Simulation summary

DFT-PBEsol run on PdIrTi6 (space group I4/mmm, #139) finished: bulk modulus B = 155 GPa
GAM run on NiCaBa (space group P2_1/m, #11) finished: bulk modulus B = 19 GPa